{"formula": "Ti3CuO", "sg": "Cmcm", "xc": "r2SCAN meta-GGA", "remark": "metallic, and in good metals electrons carry most of the heat", "electronic thermal conductivity by Wiedemann Franz at 300 K [W/(m K)]": 8.3, "bulk over shear modulus": 1.84, "longitudinal sound speed [km/s]": 7.21, "transverse sound speed [km/s]": 4.05, "mean sound speed [km/s]": 4.51, "Debye temperature [K]": 571, "minimum lattice thermal conductivity [W/(m K)]": 1.5}
{"formula": "orthorhombic Pt2CuZn", "sg": "Cmmm", "xc": "r2SCAN meta-GGA", "remark": "metallic, and in good metals electrons carry most of the heat", "electronic thermal conductivity by Wiedemann Franz at 300 K [W/(m K)]": 180, "bulk over shear modulus": 3.08, "longitudinal sound speed [km/s]": 4.35, "transverse sound speed [km/s]": 2.07, "mean sound speed [km/s]": 2.33, "Debye temperature [K]": 289, "minimum lattice thermal conductivity [W/(m K)]": 0.82}
{"formula": "tetragonal Fe3AlSi2", "sg": "P4/mmm", "xc": "r2SCAN meta-GGA", "remark": "metallic, and in good metals electrons carry most of the heat", "electronic thermal conductivity by Wiedemann Franz at 300 K [W/(m K)]": 87, "bulk over shear modulus": 1.60, "longitudinal sound speed [km/s]": 8.29, "transverse sound speed [km/s]": 4.84, "mean sound speed [km/s]": 5.37, "Debye temperature [K]": 729, "minimum lattice thermal conductivity [W/(m K)]": 2.1}
{"formula": "cubic TiCoPtZn", "sg": "F-43m", "xc": "r2SCAN meta-GGA", "remark": "metallic, and in good metals electrons carry most of the heat", "electronic thermal conductivity by Wiedemann Franz at 300 K (PBEsol) [W/(m K)]": 19, "bulk over shear modulus": 2.50, "longitudinal sound speed [km/s]": 5.04, "transverse sound speed [km/s]": 2.57, "mean sound speed [km/s]": 2.88, "Debye temperature [K]": 359, "minimum lattice thermal conductivity [W/(m K)]": 0.99}
{"formula": "tetragonal Ir2WGa", "sg": "P4/mmm", "xc": "r2SCAN meta-GGA", "remark": "metallic, and in good metals electrons carry most of the heat", "electronic thermal conductivity by Wiedemann Franz at 300 K [W/(m K)]": 76, "bulk over shear modulus": 2.13, "longitudinal sound speed [km/s]": 5.07, "transverse sound speed [km/s]": 2.72, "mean sound speed [km/s]": 3.04, "Debye temperature [K]": 373, "minimum lattice thermal conductivity [W/(m K)]": 0.99}
{"formula": "tetragonal ScPdPtZn", "sg": "I-4m2", "xc": "r2SCAN meta-GGA", "remark": "metallic, and in good metals electrons carry most of the heat", "electronic thermal conductivity by Wiedemann Franz at 300 K [W/(m K)]": 72, "bulk over shear modulus": 2.75, "longitudinal sound speed [km/s]": 4.60, "transverse sound speed [km/s]": 2.28, "mean sound speed [km/s]": 2.55, "Debye temperature [K]": 304, "minimum lattice thermal conductivity [W/(m K)]": 0.81}
{"formula": "Dy2Zn17", "sg": "R-3m", "xc": "r2SCAN meta-GGA", "remark": "metallic, and in good metals electrons carry most of the heat", "electronic thermal conductivity by Wiedemann Franz at 300 K [W/(m K)]": 43, "bulk over shear modulus": 1.51, "longitudinal sound speed [km/s]": 4.72, "transverse sound speed [km/s]": 2.80, "mean sound speed [km/s]": 3.10, "Debye temperature [K]": 371, "minimum lattice thermal conductivity [W/(m K)]": 0.93}
{"formula": "tetragonal ZrAl2Si", "sg": "I-4m2", "xc": "r2SCAN meta-GGA", "remark": "metallic, and in good metals electrons carry most of the heat", "electronic thermal conductivity by Wiedemann Franz at 300 K [W/(m K)]": 22, "bulk over shear modulus": 1.28, "longitudinal sound speed [km/s]": 7.37, "transverse sound speed [km/s]": 4.55, "mean sound speed [km/s]": 5.02, "Debye temperature [K]": 588, "minimum lattice thermal conductivity [W/(m K)]": 1.4}